First-principles data

HISS predicts that an O vacancy with added N near the interface of amorphous SiO2 on amorphous InGaZnO4 (model 2) (0.5 Å into the amorphous InGaZnO4 from interface 1) (remark: one site in one model; includes a wider rearrangement of the stack; a lower structure may be missing; not checked against measurements) has an E_b(N) at constant q = +2 (vs. free N atom, E_b > 0 means bound) of 0.74 eV, an E_bind of N (isolated-atom reference, positive = stable against loss of the atom), E_F at the amorphous InGaZnO4 VBM of 2.04 eV and an energy released on binding a free N atom, with the Fermi level at mid-gap of amorphous InGaZnO4 of 1.55 eV.
HISS gives oxygen vacancy with incorporated nitrogen near the interface between amorphous Al2O3 and the amorphous InGaZnO4 beneath it (1.4 Å into the amorphous Al2O3 from interface 2) (remark: one site in one model; a nearby site is lower; a lower state of another sort isn't counted; a lower structure may be missing; includes a wider rearrangement of the stack; not checked against measurements) an E_bind of N (isolated-atom reference, positive = stable against loss of the atom), E_F at the amorphous InGaZnO4 VBM of 2.96 eV.